Calculated properties

## InGaZnO$_{4}$ in the amorphous phase, O atom (bonded to 2 In, 1 Ga and 1 Zn; 3.26 Å from the defect) at an O vacancy holding one H (charge +1; as H on metal; the missing O was bonded to 3 In and 1 Ga; nearest metals In at 1.9 Å, In at 2.1 Å, Ga at 2.4 Å, In at 2.4 Å and Ga at 3.3 Å)
HSE06 on r2SCAN geometries results
remark: such values missed their lab check; a learned potential made the glass; includes a lasting rearrangement of the glass
¹⁷O quadrupole coupling constant (C_Q): 1.54 MHz

## amorphous SiO2 with 4.1 OH per nm², N atom (in C8H25N4Sn; bonded to 2 C and Sn; one of 2 alike) of reacted Sn(NMe2)4 (turned into C8H25N4Sn (with H from the slab, on O)), coverage 0.69 per nm²
r2SCAN+rVV10 results
remark: one small patch, and a learned potential made the glass; the surface is metastable, as it has a lower form; other products may be lower
nitrogen–carbon bond length: 1.45 Å
nitrogen–tin bond length: 2.05 Å
height relative to the topmost heavy atom of the surface before adsorption: 1.6 Å

## GaN:La (8.33 cat%), layered hexagonal structure with the layers fixed flat, -1% biaxial strain relative to the wurtzite phase's (0001) plane, one Ga$_{44}$La$_{4}$N$_{48}$ SQS cell
DFT-PBEsol results
remark: not checked against measurements
lattice parameter a: 3.220 Å
cell length c: 5.595 Å

## Si$_{3}$Ge (space group P-4m2) in which As replaces 2.08% of the Ge atoms (2.5×10²⁰ cm⁻³), atomically ordered alloy, neutral dopants on a regular lattice, r2SCAN cell of the dopant-free crystal, SOC off
LAK on r2SCAN geometries results
remark: the same calculation in HSE06 missed its lab check
calculated doped-minus-undoped band gap difference using the host-like band edges: -0.043 eV